First-principles data

## CrS₆Ta₂ in P3̄1m, (0001) facet
r2SCAN+rVV10 results
surface energy: 0.18 J/m²